Simulation summary

A cobalt dopant on a lanthanum site (Co_La) in hexagonal lanthanum(III) oxide (charge -1, spin 3/2, about C3v symmetry, nucleus: La with 8 O at 2.35 to 3.24 Å, 5.32 Å from the atom with the most spin) was studied in DD-PBE0 on HSE06 geometries (remark: hardly checked against measurements for such a metal; the isotropic part lacks core polarization), where its isotropic HFCC for lanthanum-139 equals 1.19 MHz and its anisotropic ¹³⁹La hyperfine coupling constant b (A∥ = a + 2b) equals 0.36 MHz.
The lanthanum-lithium pair (La_Hf–Li_i) in monoclinic hafnium dioxide in P21/c, no. 14 (charge +2, spin 1, about C1 symmetry, nucleus: La with 7 O at 2.29 to 2.44 Å, part of the defect, 2.38 Å from the atom with the most spin) was studied in PBEsol on HSE06 geometries (remark: the isotropic part lacks core polarization), where its isotropic HFCC for lanthanum-139 equals 65.7 MHz and its anisotropic ¹³⁹La hyperfine coupling constant b (A∥ = a + 2b) equals -19.9 MHz.
The lanthanum-titanium pair (La_Zr–Ti_Hf) in HfZrO4 (hafnium zirconate) in Pc, no. 7 (polar orthorhombic phase, Hf and Zr in alternate (001) planes, charge 0, spin 1/2, about C1 symmetry, nucleus: La with 8 O at 2.31 to 2.82 Å, part of the defect, 4.44 Å from the atom with the most spin) was studied in PBEsol on HSE06 geometries (remark: a lower, rearranged state exists; the isotropic part lacks core polarization), where its isotropic HFCC for lanthanum-139 equals 43.2 MHz and its anisotropic ¹³⁹La hyperfine coupling constant b (A∥ = a + 2b) equals 30.7 MHz.
The germanium-lanthanum pair (Ge_Zr–La_Zr) in monoclinic zirconium oxide (charge 0, spin 1/2, about C1 symmetry, nucleus: La with 7 O at 2.24 to 2.52 Å, part of the defect, 4.46 Å from the atom with the most spin) was studied in r2SCAN on HSE06 geometries (remark: a lower, rearranged state exists; the isotropic part lacks core polarization), where its isotropic HFCC for lanthanum-139 equals 66.9 MHz and its anisotropic ¹³⁹La hyperfine coupling constant b (A∥ = a + 2b) equals 16.6 MHz.